DFT results

[r2SCAN] Si_Ru at the Σ5 (210)[001] STGB of CsCl-type RuAl, one solute atom per 1.19 nm² (remark: not checked against measurements): lowest segregation energy, referenced to a substitutional site in bulk RuAl (negative values favour segregation) = -2.33 eV
[PBEsol] Co substituting for Al at the coincidence interface of RuAl(110) with Ti-terminated TiN(111), one solute atom per 1.64 nm², matched at 13:21 surface cells, rotated by 11.3°, TiN strained by 1.7% and -1.2% (remark: not checked against measurements; an idealized interface, with no sites tried inside the TiN): lowest segregation energy, referenced to a substitutional site in bulk RuAl (negative values favour segregation) = -0.46 eV